Ba5Ir2 (space group No. 15), 193Ir Mössbauer spectrum / DFT (r2SCAN) / electric quadrupole splitting at the iridium nucleus -1.60 mm/s / electric field gradient (EFG) V_zz at iridium nuclei -10.0 ×10²¹ V/m² / asymmetry parameter η of the Ir EFG tensor 0.46
IrSe5Y7 (space group No. 36), 193Ir Mössbauer spectrum / r2SCAN+rVV10 / electric quadrupole splitting at the iridium nucleus -4.30 mm/s / electric field gradient (EFG) V_zz at iridium nuclei -27.2 ×10²¹ V/m² / asymmetry parameter η of the Ir EFG tensor 0.39
IrNb6Ta (space group No. 65), 193Ir Mössbauer spectrum / DFT (r2SCAN) / electric quadrupole splitting at the iridium nucleus -0.15 mm/s / electric field gradient (EFG) V_zz at iridium nuclei -0.87 ×10²¹ V/m² / asymmetry parameter η of the Ir EFG tensor 0.70
AuCRuSc2 (space group No. 123), 197Au Mössbauer spectrum / DFT (r2SCAN) / electric quadrupole splitting at the gold nucleus 0.10 mm/s / electric field gradient (EFG) V_zz at gold nuclei 0.99 ×10²¹ V/m² / asymmetry parameter η of the Au EFG tensor 0.00
AuGaV2 (space group No. 123), 197Au Mössbauer spectrum / DFT (r2SCAN) / electric quadrupole splitting at the gold nucleus -3.40 mm/s / electric field gradient (EFG) V_zz at gold nuclei -32.1 ×10²¹ V/m² / asymmetry parameter η of the Au EFG tensor 0.00
Ba3Ge4Ir4 (space group No. 217), 193Ir Mössbauer spectrum / DFT (r2SCAN) / electric quadrupole splitting at the iridium nucleus -0.41 mm/s / electric field gradient (EFG) V_zz at iridium nuclei -2.66 ×10²¹ V/m² / asymmetry parameter η of the Ir EFG tensor 0.00
Au2CuGa (space group P4/mmm), 197Au Mössbauer spectrum / DFT (r2SCAN) / electric quadrupole splitting at the gold nucleus -1.16 mm/s / electric field gradient (EFG) V_zz at gold nuclei -10.5 ×10²¹ V/m² / asymmetry parameter η of the Au EFG tensor 0.46
IrSc2Sn (space group No. 123), 193Ir Mössbauer spectrum / DFT (r2SCAN) / electric quadrupole splitting at the iridium nucleus 0.49 mm/s / electric field gradient (EFG) V_zz at iridium nuclei 3.16 ×10²¹ V/m² / asymmetry parameter η of the Ir EFG tensor 0.00
Au6SnZn12 (space group No. 166), 197Au Mössbauer spectrum / DFT (r2SCAN) / electric quadrupole splitting at the gold nucleus 0.78 mm/s / electric field gradient (EFG) V_zz at gold nuclei 7.16 ×10²¹ V/m² / asymmetry parameter η of the Au EFG tensor 0.39
Ir4ScTi3 (space group No. 123), 193Ir Mössbauer spectrum / DFT (r2SCAN) / electric quadrupole splitting at the iridium nucleus 1.03 mm/s / electric field gradient (EFG) V_zz at iridium nuclei 6.11 ×10²¹ V/m² / asymmetry parameter η of the Ir EFG tensor 0.78
Ag2AuS4Sn (space group No. 121), 197Au Mössbauer spectrum / DFT (r2SCAN) / electric quadrupole splitting at the gold nucleus 0.74 mm/s / electric field gradient (EFG) V_zz at gold nuclei 6.99 ×10²¹ V/m² / asymmetry parameter η of the Au EFG tensor 0.00
Ir2Rh3V4 (space group No. 12), 193Ir Mössbauer spectrum / DFT (r2SCAN) / electric quadrupole splitting at the iridium nucleus 1.37 mm/s / electric field gradient (EFG) V_zz at iridium nuclei 8.13 ×10²¹ V/m² / asymmetry parameter η of the Ir EFG tensor 0.76
LaIrPN (space group P4/nmm), 193Ir Mössbauer spectrum / DFT (r2SCAN) / electric quadrupole splitting at the iridium nucleus -3.65 mm/s / electric field gradient (EFG) V_zz at iridium nuclei -23.6 ×10²¹ V/m² / asymmetry parameter η of the Ir EFG tensor 0.00
Y2IrSi (space group Amm2), 193Ir Mössbauer spectrum / DFT (r2SCAN) / electric quadrupole splitting at the iridium nucleus 3.35 mm/s / electric field gradient (EFG) V_zz at iridium nuclei 20.0 ×10²¹ V/m² / asymmetry parameter η of the Ir EFG tensor 0.73
AuPtSb2Sr (space group No. 11), 197Au Mössbauer spectrum / DFT (r2SCAN) / electric quadrupole splitting at the gold nucleus -0.41 mm/s / electric field gradient (EFG) V_zz at gold nuclei -3.80 ×10²¹ V/m² / asymmetry parameter η of the Au EFG tensor 0.27
Ca3Ga2Ir2 (space group No. 57), 193Ir Mössbauer spectrum / DFT (r2SCAN) / electric quadrupole splitting at the iridium nucleus -4.71 mm/s / electric field gradient (EFG) V_zz at iridium nuclei -27.5 ×10²¹ V/m² / asymmetry parameter η of the Ir EFG tensor 0.83